Task: estimate the PBEsol, with HSE06's band energies result for wurtzite beryllium telluride (carriers: electrons).
Answer: electron mobility along the highest-mobility axis (full matrix elements) 280 cm²/Vs, basal-plane electron mobility (tetragonal, trigonal or hexagonal crystal) 280 cm²/Vs, electron mobility μ_n parallel to c (tetragonal, trigonal or hexagonal symmetry) 80 cm²/Vs, electron weighted mobility μ_w (mobility × DOS mass^(3/2)) 340 cm²/Vs, momentum relaxation time τ_m of electrons 44 fs and n-type Seebeck coefficient magnitude predicted by that model for 10¹⁸ carriers/cm³ 480 μV K⁻¹

Q: What does r²SCAN give for GaAlN2 (Pmc2_1)?
A: The mass density is 4.76 g/cm3, the decomposition energy ΔE_d (compound minus competing phases) is 3 meV per atom and the E_coh is 5.14 eV/atom.

Task: estimate the LDA result for GaV4N3 (P-6m2).
Answer: net magnetization 0.00 Bohr magnetons per atom

Task: estimate the r2SCAN+rVV10 result for SnP (Pnnm).
Answer: mean atomic volume 23.1 A^3/atom

Task: estimate the HSE06 result for TiGeO4 (P2/c).
Answer: mean atomic volume 9.6 A^3/atom

Task: estimate the HSE06 result for Cs2In2TeS3 (Cm).
Answer: calculated direct gap E_g^dir 3.04 eV

Q: What does r²SCAN give for Tl3InSb2Te2Se4 (P-3m1)?
A: The optical dielectric constant is 18.37, the wavenumber of the softest optical phonon is 22 cm-1, the highest phonon frequency at Γ with the non-analytical term correction is 180 cm-1, the greatest of the three principal refractive indices is 4.29 and the average transverse effective charge of indium is 4.94 e.

Task: estimate the perturbation theory (r2SCAN) result for Li3Hf2Zr2Ni4In3Pb (Cm) (temperature: 300, bands: hse06, carriers: electrons, doping: 19).
Answer: high-frequency dielectric constant used as input to AMSET 22.0

Task: estimate the r2SCAN+rVV10 result for Na2CdGeSe4 (I-4).
Answer: E_f -0.82 eV/atom

Task: estimate the r²SCAN result for the (10-17) surface plane of Na2Pt3Sb (R-3m).
Answer: vacuum work function 3.86 eV

Task: estimate the r²SCAN result for Na2Pt3P (R-3m).
Answer: calculated band-gap energy 0.00 eV

Q: What does HSE06 give for Y3CuO6 (P-1)?
A: The HSE06 lattice thermal conductivity in the a direction at 300 K from the phonon BTE is 6.19 W/(m K), the lattice thermal conductivity along the b axis at 300 K from the Boltzmann transport equation with HSE06 is 7.18 W/(m K), the lattice thermal conductivity along the c axis at 300 K (BTE, HSE06) is 5.10 W/(m K), the cutoff MFP giving half of the total lattice thermal conductivity at 300 K by the BTE with the HSE06 hybrid functional is 29.4 nm, the average isotopically pure lattice thermal conductivity at 300 K (BTE, HSE06) is 6.18 W/(m K) and the fractional four-phonon scattering rate Γ_4/Γ_tot of heat-carrying phonons at 300 K from the HSE06 Boltzmann transport equation (BTE) is 11.6 %.

Q: What does r2SCAN+rVV10 give for the (100) surface of Bi2SeS2 (Pnma)?
A: The ionization potential is 5.62 eV.

Task: estimate the r²SCAN result for HgAl2O4 (Fd-3m).
Answer: calculated direct gap E_g^dir 1.86 eV

Q: What does r2SCAN+rVV10 give for the (111) surface of BiTh2Te3 (P-4m2)?
A: The E_surf is 0.55 J/m^2.

Task: estimate the r²SCAN result for Fe2IrB (I-4).
Answer: mean atomic volume 11.1 A^3/atom

Q: What does r2SCAN+rVV10 with the gap of HSE06, with independent particles give for MgBe7Te8 (Cmc2_1)?
A: The largest principal value of the long-wavelength refractive index n_∞ is 2.59 and the single-oscillator energy E_0 is 6.1 eV.

Q: What does HSE06 with independent particles, at long wavelengths give for LiInTi2O6 (Pmc21) (wavelength: 589)?
A: The n(0) (HSE06, IPA) is 2.14 and the static birefringence Δn (HSE06, IPA) is 0.047.

Q: What does r²SCAN give for MgPTe3 (R-3)?
A: The net magnetization is 0.00 Bohr magnetons per atom.

Q: What does r²SCAN give for zinc metagermanate (Pnma)?
A: The compression modulus is 233 GPa.

Task: estimate the r2SCANh result for bismuth indate (Pnma).
Answer: optical dielectric constant 5.37, min ω_opt(Γ) 70 cm-1 and highest phonon frequency at Γ with the non-analytical term correction 612 cm-1

Task: estimate the r²SCAN result for Ac2Pt2O7 (Fd-3m).
Answer: calculated direct gap E_g^dir 1.42 eV

Task: estimate the HSE06 result for Rb2CaSnTe4 (I-42m).
Answer: calculated band-gap energy 1.93 eV

Q: What does PBEsol, from the optical spectrum give for In3O2 (P-3m1) (wavelength: 633, thickness: 10)?
A: The ω_p,intra is 6.30 eV.

Q: What does r²SCAN give for Rb3Y2ScSe3S3 (Cm)?
A: The net magnetization is 0.00 Bohr magnetons per atom.

Q: What does r²SCAN give for Re8OsIr (Amm2)?
A: The mean atomic volume is 14.5 A^3/atom.

Task: estimate the r²SCAN result for Au5CdSi (P4/mmm).
Answer: E_f -0.09 eV/atom

Q: What does r²SCAN give for ZnAl3GeN5 (P1)?
A: The mean atomic volume is 10.8 A^3/atom.

Q: What does r²SCAN give for the (11-22) surface of Y3GeS2 (P3112)?
A: The E_surf is 0.74 J/m^2.

Q: What does r²SCAN give for the (10-11) surface plane of TbReCo (P3m1)?
A: The E_surf is 1.92 J/m^2.

Q: What does derived from AMSET without the carriers' screening of phonons (r2SCAN's bands fitted to HSE06's, with spin-orbit coupling), and from the phonons' Boltzmann equation (r2SCAN) give for chalcopyrite MgSnSb2 (temperature: 300)?
A: The dimensionless figure of merit at 900 K, optimised over electron concentration, with the phonon thermal conductivity scaled from 300 K is 0.71.

Task: estimate the r²SCAN result for the (101) surface plane of zircon-type NbBO4.
Answer: E_surf 0.90 J/m^2